{"formula": "Sc4FePt", "sg": "P4/mmm", "xc": "GGA-PBEsol", "optical reflectivity at a wavelength of 589 nm [%]": 48.88, "refractive index at a wavelength of 589 nm": 2.485, "refractive index at a wavelength of 193 nm": 1.148, "optical extinction coefficient at a wavelength of 193 nm": 2.240}
{"formula": "lead zinc tin sulfide (PbZnSnS3)", "sg": "P3m1", "xc": "HSE06", "remark": "doubtful: it includes the strain energy of another functional's geometry", "formation energy per atom [eV per atom]": -0.44}